Computed values

[r²SCAN] Ir₆Sn₅B₂ in P-62m, hexagonal, (11-20)-oriented surface, Sn-terminated, with 2 Sn beneath: workfunction = 4.54 eV